First-principles data

[r2SCAN + SOC] rhombohedral KP3Zn4 (R-3m), negative charge carriers (e⁻) (remark: The undoped crystal's own electrons and holes change the coefficient by 10 μV/K or more up to 10¹⁸ per cm³ at 600 K and up to 10¹⁹ at 900 K, and the second set's often at heavier doping and lower temperature too. Those values hang on the gap, and on giving electrons and holes the same relaxation time. r2SCAN usually makes a gap too narrow. HSE06 gives these bands a gap of 1.17 eV): Seebeck coefficient at 900 K (doping 1e+18 per cm³) = -284 μV/K, Seebeck coefficient at 900 K (doping 1e+19 per cm³) = -461 μV/K, Seebeck coefficient at 900 K (doping 1e+20 per cm³) = -295 μV/K, Seebeck coefficient at 900 K (doping 1e+21 per cm³) = -100 μV/K
[r2SCAN] rhombohedral Li2NbO6Ta (R3): vibrational free energy (50 K) = 69 meV/atom, vibrational free energy (100 K) = 68 meV/atom, vibrational free energy (200 K) = 61 meV/atom, vibrational free energy (298 K) = 46 meV/atom, vibrational free energy (600 K) = -34 meV/atom, vibrational free energy (1000 K) = -196 meV/atom